Computed values

formula; symmetry; system; functional; remark; calculated electronic band gap [eV]
GaInSc2N4; P3m1; under uniaxial strain of -0.8% in the [0001] direction; optB88-vdW; -; 1.35
InAl2P2Sb; Imm2; on the lattice of InAl2P2As; DFT (LDA); doubtful: the gap is so narrow that the bands may be crossed or inverted; 0.07
Sr5TeS3Se; Cm; -; DFT-HSE06; -; 2.59
Nb2Ta; Fd-3m; -; DFT-PBEsol; -; 0.00
Zn3Hg2S3Se2; R3m; -; HISS+SOC; -; 1.22
Ga3CuIn2O6; C2/m; -1.5% equibiaxial strain in (001); N12; -; 0.00
Sn3AgBa; I4mm; -; HISS; -; 0.00
Hg5CdS2Se4; P1; -; DFT-HSE06; -; 0.25
HgZnZr2Sc8; I4/mmm; under uniaxial strain of +1% in the [110] direction; HSE12s; -; 0.00
AgPd2Zr; I4/mmm; -; AM05; -; 0.00
InNi5; C2/m; -; mBEEF; -; 0.00
Ti3Ge; Pm-3m; -; AM05; -; 0.00
HfCuTlSe3; Cmcm; -; DFT-HSE06; -; 1.13
Ga3InTeSeS2; Cm; -; PBEsol+D3(BJ); -; 0.48
Sr4O2SBr2; C2/m; -; GW (G₀W₀@HSE06); -; 4.25
ZnCuPd2; C2/m; -; PBEsol+SOC; -; 0.00
Cs2AcLaS3O; Pm; -; PBEsol0; -; 4.01
V2NbTaC3; R3m; -; DFT-HSE06; -; 0.00
CaAl2Si2-type Mg2BaAs2; -; -; DFT-PBEsol; -; 1.01
HfSiGe2O8; Pmmm; -; DFT-r2SCAN; -; 2.22
Ti2WVSi4; Pmm2; -; HISS; -; 0.00
Hf3Si4C7; R3m; -; vdW-DF3-opt2; -; 0.87
HfScLuC2; Imm2; -; rev-vdW-DF2; -; 0.00
TiZnLu2O6; R-3; using the La2ZnTiO6 cell parameters; DFT (LDA); -; 2.99